DFT results

| formula | symmetry | case | method | remark | result |
|---|---|---|---|---|---|
| zinc blende ZnO co-doped with 16.7% Na and 16.7% B on the cation sites | - | no applied stress, one SQS realization with cell contents Zn32Na8B8O48 | HSE06 on r²SCAN+rVV10 geometries | not checked against measurements | energy relative to the wurtzite phase 17.8 meV per formula unit |
| a-InGaO (In:Ga = 3:1) | - | In atom (bonded to 5 O at 2.06 to 2.16 Å) (the higher in coupling of 2 such), pristine structure from quench run 7 | r2SCAN | such values missed their lab check, which had only other elements; a learned potential made the glass | quadrupole coupling C_Q of ¹¹⁵In 287 MHz; field-gradient asymmetry η 0.60 |
| silicon carbide | No. 216 | under uniaxial strain perpendicular to (110), in-plane lattice parameters fixed | r2SCAN | - | strain energy (at 18% tensile strain) 387.4 meV/atom; strain energy (at 21% tensile strain) 493.8 meV/atom; strain energy (at 24% tensile strain) 603.6 meV/atom; strain energy (at 27% tensile strain) 714.6 meV/atom; strain energy (at 30% tensile strain) 824.9 meV/atom; strain energy (at 33% tensile strain) 932.8 meV/atom |
| H-terminated GaN(000-1) | - | reaction SiH2(g) + H* → SiH3* (insertion in a surface bond) at a surface N atom, H-covered to 0.75 monolayer, 1.05 nm² periodic surface cell | RPBE//r²SCAN+rVV10 | not checked against measurements; a structure isn't fully relaxed | adsorption energy before reaction (negative if bound) -2.00 eV; reaction energy (from the separated reactants to the product) -2.41 eV |